Calculated properties

formula & system & theory & result \\
\hline
first transition state in the aqueous oxidation of the Si-Si bond of SiH(OSiH3)(SiH3)-SiH3 (a cluster model of silicon's native oxide) by H2O2 & 3 further explicit waters, etchant at 1 mol/L, multistep oxidation; at this point: Si-O forms and 2 H transfers & B3LYP-D4/C-PCM & internuclear distance of the scissile Si–Si bond to the leaving group 2.360 Å; absolute value of the imaginary frequency 486 cm-1; forming Si–O bond distance 1.960 Å; ∠(incoming group···central atom–leaving group) 86 deg \\
second intermediate in the aqueous cleavage of the Si-Si bond of SiH(OH)-SiH2 in the ring SiH(OH)(SiH2)3 (a cluster model of amorphous silicon) by F⁻ & 3 further explicit waters, etchant at 1 mol/L, associative path; at this point: with the bond broken and a new group on the center & B3LYP-D4/C-PCM & internuclear distance of the scissile Si–Si bond to the leaving group 4.162 Å; new Si–F bond length 1.642 Å; bond angle between the newly attached and departing groups 162 deg \\
vapor-phase oxidative addition (OA) step Co(CO)2(NO) + Si2H6 → Co(SiH3)2(CO)2(NO) & - & ωB97X-D3(BJ) & interatomic distance of the second reactant's Si–Si bond involved in the reaction 2.33 Å; Mayer bond order of the reactive silicon–silicon bond in reactant 2 0.95; Hirshfeld atomic charge of Si at the reaction center in reactant 2 0.2 e \\
first transition state in the aqueous cleavage of the Si-Si bond of SiH2(OH)-Si(OH)3 (a cluster model of silicon) by OH⁻ & 3 further explicit waters, etchant at 1 mol/L, associative path; at this point: Si-O forms and 2 H transfers & B3LYP-D4/C-PCM & internuclear distance of the scissile Si–Si bond to the leaving group 2.358 Å; absolute value of the imaginary frequency 844 cm-1; forming Si–O bond distance 2.819 Å; ∠(incoming group···central atom–leaving group) 77 deg \\
second transition state in the aqueous cleavage of the Si-Si bond of SiF3-SiH3 (a cluster model of silicon) by HF2⁻ & 3 further explicit waters, etchant at 1 mol/L, associative path; at this point: Si-F forms and H transfer & B3LYP-D4/C-PCM & internuclear distance of the scissile Si–Si bond to the leaving group 2.355 Å; absolute value of the imaginary frequency 171 cm-1; forming Si–F bond distance 2.345 Å; ∠(incoming group···central atom–leaving group) 78 deg \\
third transition state in the aqueous cleavage of the Si-Si bond of Si(OH)-Si at a corner of a ten-atom cage cut from silicon and capped with H, as on a (111) face (a cluster model of silicon) by F⁻ & 3 further explicit waters, etchant at 1 mol/L, associative path; at this point: H transfer & B3LYP-D4/C-PCM & internuclear distance of the scissile Si–Si bond to the leaving group 4.114 Å; absolute value of the imaginary frequency 626 cm-1 \\
second transition state in the aqueous oxidation of the Si-Si bond of Si(SiH3)(SnH3)(OH)-SiH3 (a cluster model of SiGeSn) by peracetic acid & 3 further explicit waters, etchant at 1 mol/L, multistep oxidation; at this point: Si-O forms, Si-Si breaks, O-O breaks and 2 H transfers & B3LYP-D4/C-PCM & internuclear distance of the scissile Si–Si bond to the leaving group 2.397 Å; absolute value of the imaginary frequency 454 cm-1 \\
first transition state in the aqueous cleavage of the Si-Si bond of SiH2(OH)-Si(SiH3)2GeH3 (a cluster model of SiGe) by water & 3 further explicit waters, in pure water, direct path with no adduct; at this point: Si-O forms, Si-Si breaks and H transfer & B3LYP-D4/C-PCM & internuclear distance of the scissile Si–Si bond to the leaving group 2.719 Å; absolute value of the imaginary frequency 110 cm-1; forming Si–O bond distance 1.770 Å; ∠(incoming group···central atom–leaving group) 170 deg \\